First-principles data

## Ag2Mg3(AsO4)3 (C2/c)
r2SCAN results
electron effective mass m*: 31.00 m₀

## Li2TlYBr6 (R3)
r²SCAN+rVV10 results
electron effective mass m*: 6.20 m₀

## Mg2ZnAs2 (P3m1)
r2SCAN results
electron effective mass m*: 0.23 m₀

## NaLiSnF6 (P-31c)
r2SCAN results
electron effective mass m*: 0.76 m₀

## NaLiNi2F6 (R3)
r²SCAN+U results
electron effective mass m*: 6.90 m₀

## FeO (C2/m)
r²SCAN+U results
electron effective mass m*: 0.36 m₀

## KCuF6 (R-3m)
r2SCAN results
electron effective mass m*: 3.70 m₀

## IrBr2Cl (C2/m)
r²SCAN+rVV10 results
electron effective mass m*: 1.60 m₀

## Na2DyTmSe4 (P2/m)
r²SCAN+rVV10 results
electron effective mass m*: 0.51 m₀

## Na3SbTe3 (P2_13)
r²SCAN+rVV10 results
electron effective mass m*: 3.00 m₀

## AcON (C2/m)
r2SCAN results
electron effective mass m*: 1.00 m₀

## ScGeF7 (P2_1/m)
r2SCAN results
electron effective mass m*: 2.40 m₀

## Na4Cd2Si3O10 (C2/c)
r2SCAN results
electron effective mass m*: 0.46 m₀

## CaNb2O6 (P-31m)
r2SCAN results
electron effective mass m*: 6.30 m₀

## RbBeGaBr4 (P2_1/m)
r²SCAN+rVV10 results
electron effective mass m*: 0.71 m₀

## NaSbTeO6 (P-31c)
r2SCAN results
electron effective mass m*: 0.46 m₀

## Fr2VS2 (Ibam)
r²SCAN+rVV10 results
electron effective mass m*: 1.60 m₀

## LaCuSnS3 (P2_1/m)
r2SCAN results
electron effective mass m*: 0.98 m₀

## Ba3Te2F2 (C2/m)
r²SCAN+rVV10 results
electron effective mass m*: 0.47 m₀

## Sr2CoHfO6 (Fm-3m)
r²SCAN+U results
electron effective mass m*: 3.40 m₀

## CsBaAsSe4 (P2_1/m)
r²SCAN+rVV10 results
electron effective mass m*: 0.68 m₀

## CsSr(N3)3 (C2/c)
r2SCAN results
electron effective mass m*: 1.90 m₀

## Y3IrO6 (R-3)
r2SCAN results
electron effective mass m*: 4.90 m₀

## Ba3NpO6 (C2/m)
r2SCAN results
electron effective mass m*: 24.00 m₀